We ran r2SCAN on a Ga atom (bonded to 4 O; 3.36 Å from the defect) at interstitial H (charge -1; as a hydroxyl; nearest metals Zn at 2.3 Å, Zn at 2.4 Å, Ga at 3.0 Å, In at 3.0 Å and Zn at 3.0 Å) in amorphous InGaZnO4 of low density (5.53 g/cm³) (remark: not checked against measurements; a learned potential made the glass; metals trap two of the electrons, and in HSE06 such forms are almost never as stable as charge +1; includes a lasting rearrangement of the glass; without the cell's charged background, about 0.2 eV higher per unit of positive charge; with the core hole its sign may differ) and found that its initial-state Ga 1s binding energy relative to the average for gallium in the defect-free film is 0.13 eV and its defect-induced initial-state shift in the Ga 1s binding energy of the same atom is -0.21 eV.